Calculated properties

Calculations on a Cd_Mg[0] center (site 1 of 3) in monoclinic Cd3Mg3S4Te2 (space group Pm, monoclinic) (relative to the pure elements, supercell of 48 atoms) with DFT-HSE06 yield a formation energy of 1.32 eV.
With DFT-PBEsol, we obtain for IrRhPd (space group P-3m1) a bulk modulus of 285 GPa.